Calculated properties

formula, system, method, remark, "ALD process window, max. temperature (50–400 °C scanned) [°C]"
"thermal ALD of rhodium on Rh(100) from (1,5-cyclooctadiene)(cyclopentadienyl)rhodium and O2", "doses: 10 Pa for 2 s then 100 Pa for 10 s, with 5 s purges, cod: 1,5-cyclooctadiene", a mean-field microkinetic model on r2SCAN+rVV10//rev-vdW-DF2 (worse than guessing on published processes), "this model missed its lab check; the model has no sink for the precursor's carbon, so any that stays limits growth; no sign that the precursor is stable; saturation is unsure, as dense layers rebuild the surface", 400